First-principles data

CoNiO4 (space group P2/m), sheet, 1 layer by PBE+D3(BJ) → magnetic moment per atom 0.17 μ_B/atom
ordered GaTe$_{0.5}$Se$_{0.5}$, neutral antisite Se on the Te sublattice ($\mathrm{Se_{Te}}$) in a sheet, 36 atoms per supercell by DFT (PBE) (remark: doubtful) → ionization potential (IP) 5.71 eV
AlBSb$_2$ (space group P3m1), Sn substituting for Sb ($\mathrm{Sn_{Sb}}$) (next to 1 Al and 3 B), 1 of 18 replaced by DFT (PBEsol) → lattice parameter along the a axis 3.954 Å, c lattice constant 6.844 Å, average bond length at the dopant site (4 nearest neighbors) 2.444 Å, atomic volume change ΔΩ/Ω$_0$ -0.662 %
ZnSiN2 (space group R3m), (11-20) surface, 6.1 Å film by PET-OMAD-S (machine-learned potential) → surface energy σ 1.23 J m-2
ordered Ga$_{0.8}$Al$_{0.2}$As (space group Cm) by DFT (PBE) → lattice parameter along the a axis 13.51 Å, cell parameter along the b axis 4.079 Å, c lattice constant 9.975 Å
hexagonal close-packed lutecium, (0001) surface plane, film thickness 5.5 Å by DFT (PBE) → average nearest-neighbor distance 3.298 Å, slab thickness d between the centres of the outermost atoms 2.606 Å, smallest interatomic separation 3.298 Å
ordered In$_{0.5}$Ga$_{0.5}$Se (space group Pm), 2D sheet, 1 ML by HSE06@PBE → computed minimum direct band gap 2.581 eV
W$_3$Ge$_2$Si$_4$ (space group C2/m) by PW91 (remark: doubtful) → electronic density of states near the Fermi level (within about 0.2 eV) 0.141 states/eV per atom